Formula & Symmetry & System & Theory & Result \\
\hline
D03-ordered AlFe$_{3}$ & - & In substituting for Al (InAl), 1 in 8 & WC & total magnetic moment per cell 46.32 μ_B; maximum atom-resolved spin moment 2.364 μ_B \\
TaMoS2Se2 & Cm & - & LDA & DOS within ~0.2 eV of E$_{F}$ 0.502 states/eV per atom \\
SnIn$_{4}$Au$_{4}$Sb$_{3}$ & Amm2 & - & PBEsol & cell volume per atom 24 Å³/atom \\
WVSi$_{4}$ & Cmmm & - & PBEsol & lattice parameter a 4.484 Å; lattice parameter b 7.803 Å; lattice parameter c 4.478 Å; calculated density 7.358 g/cc; mean nearest-neighbour distance 2.570 Å; minimum interatomic distance 2.550 Å \\
As$_{2}$PN$_{5}$ & Cm & - & HSE06@PBE & calculated energy band gap 3.3 eV \\
InAl$_{5}$P$_{5}$As & R3 & - & PET-OMAD-S (machine-learned potential) & bulk elastic modulus 77 GPa \\
Al$_{5}$Ga$_{3}$Sb$_{2}$As$_{6}$ & Cm & - & r2SCAN & formation energy -0.5 eV per atom \\
pyrite-type PdSe$_{2}$ & - & - & WC & DOS within ~0.4 eV of E$_{F}$ 0.554 states/eV per atom \\